Simulation summary

| Crystal | Symmetry | Case | Theory | Remark | Result |
|---|---|---|---|---|---|
| Sc$_{2}$InBN$_{4}$ | Cm, #8 | - | GGA-PBEsol | - | reciprocal of the direction-averaged inverse hole effective mass 1.202 m0 |
| zinc-blende AlP | F-43m | - | PW91 | - | reciprocal of the direction-averaged inverse hole effective mass 0.345 m0 |
| Ga$_{3}$InB$_{2}$N$_{6}$ | P3m1, #156 | - | GGA-PBE | - | reciprocal of the direction-averaged inverse hole effective mass 0.745 m0 |
| BiMnSbTe$_{4}$ | - | 2D sheet | rSCAN | - | reciprocal of the direction-averaged inverse hole effective mass 0.337 m0; largest local magnetic moment (spin contribution) 4.363 Bohr magnetons |
| SnHfPb$_{2}$O$_{6}$ | P4mm, #99 | - | RPBE | - | reciprocal of the direction-averaged inverse hole effective mass 0.972 m0 |
| ordered Cd$_{0.5}$Zn$_{0.5}$Cl$_{2}$ | - | 2D sheet | LDA | doubtful | reciprocal of the direction-averaged inverse hole effective mass 0.925 m0 |
| PbTlBr$_{3}$ | Pm-3m, #221 | in the KPbBr$_{3}$ lattice | GGA-PBEsol | - | reciprocal of the direction-averaged inverse hole effective mass 0.134 m0; Voigt–Reuss–Hill shear modulus 6.46 GPa; aggregate Young's modulus Y (VRH) 17.54 GPa; elastic tensor component C$_{11}$ 51.03 GPa; elastic tensor component C$_{12}$ 5.27 GPa |
| AlInSc$_{2}$O$_{6}$ | R3, #146 | +2% (0001) biaxial strain, out-of-plane dimension fixed | GGA-PBEsol | doubtful | reciprocal of the direction-averaged inverse hole effective mass 1.728 m0 |
| Al$_{3}$PAs$_{2}$ | I-4m2, #119 | in the Ga$_{3}$PAs$_{2}$ lattice | GGA-PBEsol | - | reciprocal of the direction-averaged inverse hole effective mass 0.266 m0 |
| Ag2PbAsI | P3m1 | - | GGA-PBE | - | reciprocal of the direction-averaged inverse hole effective mass 0.274 m0; Voigt–Reuss–Hill shear modulus 11.39 GPa; aggregate Young's modulus Y (VRH) 30.48 GPa; elastic tensor component C$_{11}$ 54.14 GPa; elastic tensor component C$_{12}$ 24.41 GPa |
| FeMgPbH$_{6}$ | F-43m, #216 | - | GGA-PBE | - | reciprocal of the direction-averaged inverse hole effective mass 2.841 m0 |
| SnHfSeS$_{3}$ | - | 2D sheet, +1.6% in-plane uniaxial strain perpendicular to the shortest lattice vector | GGA-PBE | doubtful: the gap is so narrow that the bands may be inverted | reciprocal of the direction-averaged inverse hole effective mass 0.326 m0 |
| wurtzite H$_{4}$NF | - | - | GGA-PBE | doubtful | reciprocal of the direction-averaged inverse hole effective mass 7.569 m0 |
| AlSc$_{2}$Ga$_{3}$PN$_{5}$ | P3, #143 | +4.5% (11-20) biaxial strain, out-of-plane dimension fixed | GGA-PBEsol | - | reciprocal of the direction-averaged inverse hole effective mass 0.436 m0; strain energy E$_{s}$ 52.33 meV/atom; half-trace of the in-plane stress tensor (compression negative) 12.94 GPa |
| TiZr$_{2}$HfO$_{8}$ | Pm, #6 | +3% (001) biaxial strain, out-of-plane dimension fixed | GGA-PBE | - | reciprocal of the direction-averaged inverse hole effective mass 2.994 m0; strain energy E$_{s}$ 27.09 meV/atom; half-trace of the in-plane stress tensor (compression negative) 6.649 GPa |
| Sb$_{2}$Te$_{2}$ClI | P3m1, #156 | - | optB88-vdW | - | reciprocal of the direction-averaged inverse hole effective mass 0.584 m0 |
| GaScBN3 | P3m1 | - | GGA-PBE | - | reciprocal of the direction-averaged inverse hole effective mass 0.686 m0 |
| Al$_{2}$YLaO$_{6}$ | P4/mmm, #123 | - | optB88-vdW | doubtful | reciprocal of the direction-averaged inverse hole effective mass 0.881 m0 |
| Zn$_{4}$CdMgO$_{6}$ | P2/m, #10 | -0.8% isotropic strain within the (001) plane | GGA-PBE | doubtful | reciprocal of the direction-averaged inverse hole effective mass 0.735 m0 |
| In2GaAlS6 | P-6m2 | - | SCAN | - | reciprocal of the direction-averaged inverse hole effective mass 1.095 m0 |
| Al$_{2}$ScYO$_{6}$ | P2$_{1}$/c, #14 | at 7.5 GPa | GGA-PBEsol | - | reciprocal of the direction-averaged inverse hole effective mass 1.118 m0 |
| TiZrBa$_{2}$O$_{6}$ | Amm2, #38 | -3% isotropic strain within the (001) plane | rev-vdW-DF2 | - | reciprocal of the direction-averaged inverse hole effective mass 1.429 m0 |
| Al4SbAs3 | P-43m | +3% uniaxial strain along [001] | PBEsol+D3(BJ) | - | reciprocal of the direction-averaged inverse hole effective mass 0.199 m0; strain energy E$_{s}$ 4.498 meV/atom; uniaxial stress σ (positive in tension) 2.111 GPa |
| HgZn3S4 | P3m1 | - | mBJ | - | reciprocal of the direction-averaged inverse hole effective mass 0.739 m0 |
| ordered Mg$_{0.25}$Cd$_{0.75}$Se | Amm2, #38 | - | GGA-PBE | - | reciprocal of the direction-averaged inverse hole effective mass 0.255 m0 |
| cubic zirconium oxide | Fm-3m, #225 | - | AM05 | - | reciprocal of the direction-averaged inverse hole effective mass 0.697 m0 |
| ZrHf$_{2}$GeO$_{8}$ | Amm2, #38 | - | GGA-PBEsol | doubtful | reciprocal of the direction-averaged inverse hole effective mass 1.646 m0 |
| NbVTa$_{2}$O$_{10}$ | Amm2, #38 | at 5 GPa | MS2 | doubtful | reciprocal of the direction-averaged inverse hole effective mass 1.873 m0 |
| Zn$_{2}$CdMgO$_{4}$ | P3m1, #156 | +2.25% isotropic strain within the (0001) plane | GGA-PBE | doubtful: the gap is so narrow that the bands may be inverted | reciprocal of the direction-averaged inverse hole effective mass 0.459 m0 |
| TaScSr$_{2}$O$_{6}$ | P4/mmm, #123 | - | GGA-PBEsol | doubtful | reciprocal of the direction-averaged inverse hole effective mass 1.432 m0 |
| GeSi2O6 | C222 | - | LDA | doubtful | reciprocal of the direction-averaged inverse hole effective mass 2.722 m0 |
| ordered Sc$_{0.5}$In$_{0.5}$N | P2/m, #10 | - | GGA-PBE | - | reciprocal of the direction-averaged inverse hole effective mass 0.507 m0 |